[HSE06] RuAl5 in P2/m: calculated energy gap = 0.00 eV